DFT results

HSE gives interstitial Hf in diamond cubic Si (space group Fd-3m) (charge +2, spin 1, about C3v symmetry, nucleus: Si with 4 Si at 2.35 to 2.36 Å, 5.96 Å from the atom with the most spin, mean of 3 alike) (remark: the ground state is unsure; the isotropic part lacks core polarization) a principal ²⁹Si hyperfine value (smallest in size) of -6.13 MHz, a principal ²⁹Si hyperfine value (middle in size) of -6.20 MHz and a principal ²⁹Si hyperfine value (largest in size) of -7.05 MHz.